Calculated properties

- a 5-atom W cluster on Si(111), with one CH3 on each top Si atom, lowest form found, unreacted with the surface: PBEsol (remark: the same calculation in r2SCAN+rVV10 missed its lab check) energy per metal atom referenced to the bulk phase of the metal 4.08 eV, per-atom atomization energy of the supported cluster, to free atoms and the bare surface 5.07 eV
- 6-atom Ta cluster on bare Ti-terminated TiN(111), best structure from the search, no reaction with the substrate: RPBE (remark: the same calculation in r2SCAN+rVV10 missed its lab check; a larger cell may hold a lower, longer shape; the slab's magnetism may be an artefact) energy per metal atom referenced to the bulk phase of the metal 0.81 eV, per-atom atomization energy of the supported cluster, to free atoms and the bare surface 6.66 eV, energy cost of dividing into two surface-bound clusters with 4 and 2 atoms 1.57 eV, energy cost of dividing into two surface-bound clusters with 3 and 3 atoms 1.63 eV
- Rh 3-atom cluster on α-cristobalite SiO$_2$(101) with 4.9 F per square nanometre, best structure from the search, no reaction with the substrate: rev-vdW-DF2 (remark: the same calculation in r2SCAN+rVV10 missed its lab check; rests on an intact structure that is metastable against reacting with the surface; the flat form isn't level) energy per metal atom referenced to the bulk phase of the metal 3.59 eV, per-atom atomization energy of the supported cluster, to free atoms and the bare surface 2.52 eV